- orthorhombic barium nickel silicide BaNi$_2$Si$_2$ (space group Cmcm, no. 63): r2SCAN bulk modulus K 70 GPa
- Al(100)/KTaO$_3$(100) interface: r2SCAN+rVV10 shortest interatomic distance across the interface 1.80 angstrom, interface dipole Δ 2.36 eV
- tetragonal HfO$_2$(001)/MgSiAs$_2$(001) interface: r2SCAN+rVV10 W$_{sep}$ 1.53 J/m², shortest interatomic distance across the interface 1.67 angstrom, interface dipole Δ -0.696 eV
- W(110) on Al2O3(11−20) (corundum structure): r2SCAN+rVV10 (remark: this method failed a lab check: a work of adhesion's change between two substrates) W$_{sep}$ 2.09 J/m², work of adhesion (capped at twice the metal surface energy) 2.09 J/m², angle of contact 118 degrees
- V(110)/Cu$_2$O(110) interface: r2SCAN+rVV10 shortest interatomic distance across the interface 1.85 angstrom, interface dipole Δ 0.445 eV
- rhombohedral Al$_2$O$_3$(0001)/MgI$_2$(0001) interface: r2SCAN+rVV10 with HSE06 band edges VBO (film relative to the substrate) -0.805 eV, CBO (film relative to the substrate) 3.25 eV
- Pd$_2$B(110)/Ru(0001) interface: r2SCAN+rVV10 W$_{sep}$ 3.33 J/m², shortest interatomic distance across the interface 2.12 angstrom, contact potential difference -0.767 eV
- Ca$_4$As$_2$O(001)/TlCl(110) interface: r2SCAN+rVV10 with HSE06 band edges VBO (film relative to the substrate) 1.08 eV, CBO (film relative to the substrate) 0.674 eV
- V$_8$N(100)/Cu(111) interface, fit 2: r2SCAN+rVV10 W$_{sep}$ 4.16 J/m², shortest interatomic distance across the interface 2.36 angstrom, contact potential difference -0.117 eV
- PrPt$_2$(100)/NdS$_2$(100) interface: r2SCAN+rVV10 (remark: this method failed a lab check: work of separation) W$_{sep}$ 1.61 J/m²
- SrGa$_4$(112) contact to NaScO$_2$(10$\bar{1}$4): r2SCAN+rVV10 with HSE06 band edges (remark: this method failed a lab check: a barrier's change between two metals on one substrate) E$_c$ − E$_F$ at the interface 1.85 eV, E$_F$ − E$_v$ at the interface 3.93 eV
- Im-3m Ta(100) on P63/mmc Hf2S(10-12): r2SCAN+rVV10 W$_{sep}$ 4.22 J/m², shortest interatomic distance across the interface 2.71 angstrom, contact potential difference -0.0793 eV
- TmAu(110)/ScNbO$_4$(010) interface: r2SCAN+rVV10 shortest interatomic distance across the interface 2.19 angstrom, interface dipole Δ 0.206 eV
- Mg(OH)$_2$/PtSeTe vdW heterojunction: r2SCAN+rVV10 interlayer binding energy per unit area 13.2 meV Å⁻², van der Waals gap 2.68 angstrom, interface dipole Δ -0.221 eV
- CoGa$_3$(001)/YCuO$_2$(11$\bar{2}$2) interface: r2SCAN+rVV10 (remark: this method failed a lab check: work of separation) W$_{sep}$ 1.92 J/m²
- Mg2Si2AsP3 (space group C2): r2SCAN average volume per atom 21 Å3/atom
- junction between In$_{0.3125}$Ga$_{0.6875}$As$_{0.375}$P$_{0.625}$ and GaAs on a (001) In$_{0.125}$Al$_{0.875}$As substrate: HSE06 with spin–orbit coupling CBO (second layer relative to the first layer) -0.0843 eV, VBO (first layer relative to the second layer) -0.241 eV, calculated E$_g$(first layer) 1.46 eV, calculated E$_g$(second layer) 1.14 eV
- Fm-3m TaC(100) on P63/mmc K3Bi(0001): r2SCAN+rVV10 with HSE06 band edges (remark: this method failed a lab check: a barrier's change between two metals on one substrate) E$_c$ − E$_F$ at the interface -0.120 eV
- orthorhombic zinc gallium aluminum oxide ZnGaAlO$_4$ (space group Imma, no. 74): r2SCAN ε$_{elec}$ from r2SCAN 3.53
- Cs$_2$PtC$_2$(10$\bar{1}$0)/InSb(110) interface: r2SCAN+rVV10 W$_{sep}$ 0.233 J/m², shortest interatomic distance across the interface 3.82 angstrom, interface dipole Δ -2.03 eV
- NbSe$_2$(0001)/Na$_2$HgO$_2$(110) interface: r2SCAN+rVV10 shortest interatomic distance across the interface 3.12 angstrom, interface dipole Δ 0.935 eV
- Sr2CdWO6 (space group P21/c): r2SCAN enthalpy of formation -2.6 eV per atom
- monoclinic Al$_2$O$_3$(100)/orthorhombic BaTiO$_3$(100) interface: r2SCAN+rVV10 with HSE06 band edges VBO (film relative to the substrate) 0.101 eV, CBO (film relative to the substrate) 3.22 eV
- SiO$_2$(001) [P4$_1$2$_1$2]/Ge(111) interface, fit 2: r2SCAN+rVV10 W$_{sep}$ 1.54 J/m², shortest interatomic distance across the interface 1.77 angstrom, interface dipole Δ 4.06 eV
- Mg(0001)/Si$_3$Ge(112) [diamond structure (110)] interface: r2SCAN+rVV10 (remark: this method failed a lab check: work of separation) W$_{sep}$ 1.80 J/m²
- 1L-GaSe in contact with RuAl(110): r2SCAN+rVV10 unrelaxed separation energy per unit area 0.980 J/m², equilibrium interlayer distance d$_{eq}$ 2.54 angstrom, contact work function 4.87 eV, sheet-induced vacuum level shift -0.558 eV
- TaB(010)/ZrGeTe$_4$(010) interface: r2SCAN+rVV10 (remark: this method failed a lab check: work of separation) W$_{sep}$ 2.44 J/m²
- P-43m Cu3TaSe4(110) on F-43m GaAs(110): r2SCAN+rVV10 W$_{sep}$ 0.764 J/m², shortest interatomic distance across the interface 2.30 angstrom, interface dipole Δ -0.202 eV
- Os(0001) on MgWO4(010) (wolframite structure): r2SCAN+rVV10 (remark: this method failed a lab check: a work of adhesion's change between two substrates) W$_{sep}$ 0.960 J/m², work of adhesion (capped at twice the metal surface energy) 0.959 J/m², angle of contact 137 degrees
- GaSb(110)/Li$_2$Se(110) interface, fit 2: r2SCAN+rVV10 W$_{sep}$ 0.348 J/m², shortest interatomic distance across the interface 2.59 angstrom, interface dipole Δ 1.18 eV
- MoTeSe/Mo$_{0.5}$W$_{0.5}$S$_2$ vdW heterojunction: r2SCAN+rVV10 interlayer binding energy per unit area 17.6 meV Å⁻², van der Waals gap 3.46 angstrom, interface dipole Δ 0.0103 eV
- MnTiO$_3$(01$\bar{1}$2)/Bi$_2$TeO$_6$(010) interface: r2SCAN+rVV10 with HSE06 band edges VBO (film relative to the substrate) 0.861 eV, CBO (film relative to the substrate) 1.25 eV